With HSE06, we obtain for a regular Si-O bond near the interface of SiO2 on the polar faces of 4H-SiC (model 4) (1.4 Å into the amorphous SiO2 from interface 1, the Si face, (0001), of 4H-SiC against SiO2, total charge 0, reaction: Si-O + H2O → Si-OH + H-O) (remark: one path at one site in one model; not checked against measurements) an energy of the reaction-path starting point relative to the neutral site and H<sub>2</sub>O at infinite separation of -0.01 eV, an energy of the transition state with respect to the neutral site plus free H<sub>2</sub>O of 1.50 eV and an energy of the reaction-path end point relative to the neutral site and H<sub>2</sub>O at infinite separation of 0.86 eV.
With r2SCAN, we obtain for an O vacancy near the interface of amorphous La2O3 on amorphous SiO2 (5.9 Å into the amorphous SiO2 from interface 1, total charge 0, reaction: Si-Si + H2O → Si-OH + H-Si) (remark: one path at one site in one model; not checked against measurements) an energy of the reaction-path starting point relative to the neutral site and H<sub>2</sub>O at infinite separation of -0.42 eV, an energy of the transition state with respect to the neutral site plus free H<sub>2</sub>O of 0.70 eV and an energy of the reaction-path end point relative to the neutral site and H<sub>2</sub>O at infinite separation of -1.67 eV.